compound; case; method; remark; result
pristine β-Ga2O3(010); "surface Ga atom (bonded to 3 O, and to O of the adsorbate; 0.2 Å below the adsorbate-free surface's top heavy atom) beside intact adsorbed MoO2Cl2, surface coverage 0.73 nm⁻²"; HSE06 ΔSCF on r²SCAN+rVV10 geometries; "its lab check passed, but had no case like this; the surface is metastable, as it has a lower form; at best metastable, as a reacted form is lower"; Ga 2p3/2 CLS relative to the substrate component -0.43 eV
hydroxylated (-111)-oriented monoclinic HfO2 surface with 2.3 × 10¹⁴ terminal and 2.3 × 10¹⁴ bridging OH per cm²; "band of the Hf-F stretch of F bonded to Hf and Mo (the higher in wavenumber of 2 such; 2 modes per cell) at the reacting site before the step O-MoF5* + H2O → O-MoF4(OH)* + HF (earlier: MoF6 binds at O-H and loses F as HF), 1.3 nm² supercell"; DFT (PBEsol); "not checked against measurements; other bonds also changed, which the equation doesn't show; less sure, as it couples to atoms that were held; rough, from few k-points"; integrated IR absorption intensity per cell, summed over both in-plane polarisations 160 km/mol
reaction Ni(CH2CHCH2)2* → Ni(CH2CHCH2)(CH2CHCH)* + H* on Ni-terminated δ-Ni2Si(100) (axes b < a < c) precovered with 4.8 I per nm²; 1.05 nm² surface supercell; harmonic transition-state theory on rev-vdW-DF2; "this method missed its lab check on clean surfaces' barriers; close to its periodic image, so may depend on the cell's size; may be too fast, as any rise to the separated fragments isn't counted"; "log10 of the forward rate coefficient in s⁻¹ at 200 °C 3.9; log10 of the forward rate coefficient in s⁻¹ at 300 °C 5.4; log10 of the forward rate coefficient in s⁻¹ at 400 °C 6.4"
interstitial oxygen near the 4H-SiC(11-20)/SiO2 interface; bonded to 1 C + 1 Si at q = 0 and to 4 Si at q = -2, 4H-SiC, 7.4 Å from interface 2; r2SCAN meta-GGA; "one site in one model; one charge is only metastable; the same calculation in HSE06 missed its lab check"; E_t − E_v (0/-1), 4H-SiC 3.02 eV